DFT results

AgHg2GaS4 in I-42m, No. 121, bands: hse06, direction: fastest, kelvin: 300, field: 100, length: 50 by ensemble Monte Carlo (on r2SCAN's valleys corrected by HSE06) -> electron vd,max 1.92 10⁷ cm/s, field required for 90% of maximum electron velocity 28 kV/cm, field strength at which the electron drift velocity vd peaks 37 kV/cm, electron drift velocity reduction from E_peak to 2E_peak 29 %, electron drift velocity at 100 kV/cm 1.14 10⁷ cm/s, average energy per electron in an electric field of 100 kV/cm 1.142 eV
Ca3PbSe4 in Pmmm, No. 47 by HSE06 -> calculated minimum vertical gap between the valence and conduction bands 2.57 eV